DFT results

Within r²SCAN+rVV10, NbSi2(0001) (P6_222)/CaO(100) (Fm-3m) (remark: this method failed a lab check: work of separation) is found to have a work of separation of 0.914 J m⁻².
Within r²SCAN+rVV10, RuAl(110) (Pm-3m)/CdS(110) (F-43m) (remark: this method failed a lab check: work of separation) is found to have a work of separation of 1.82 J m⁻².